Computed values

rhombohedral C2NbSb in #160 by HSE03 → calculated lowest direct band-gap energy E_dir 1.591 eV
Pt2PdNiSi4 in Pm, +3.6% shear strain between [100] and [010] by PBEsol → electronic DOS in a window of about ±0.2 eV centered on the Fermi energy 0.262 states/eV per atom, E_strained − E_unstrained 4.600 meV per atom, τ_shear 2.940 GPa
BiSbSe3, isolated sheet by PBEsol → ionisation energy 5.62 eV
β-quartz silicon dioxide, biaxial ε_∥ = -2.4%, (0001) plane by r²SCAN+rVV10 → E_strained − E_unstrained 7.685 meV per atom, direction-averaged in-plane stress σ_ip (positive for tension) -3.539 GPa